With DFT-LDA, we obtain for a (110) film of V2Ga (about 11 Å thick, with Al for the outermost Ga) (remark: doubtful) a workfunction of 4.91 eV.
With r2SCAN meta-GGA, we obtain for ScSn2Ge (space group Cmcm) a formation energy of -0.26 eV atom⁻¹.
Calculations on the (0001) surface of WCuAl (space group P3112) (6.4 Å film) with r2SCAN meta-GGA yield a specific surface energy of 1.79 J/m^2.
With HLE17, we obtain for neutral interstitial Zn in Cd$_3$ZnS$_4$ (space group #38) (supercell size: 32 atoms) a calculated largest spacing between adjacent energy levels near the Fermi level of 1.121 eV and a calculated E$_{gap}$ (HOMO-LUMO) of 1.012 eV.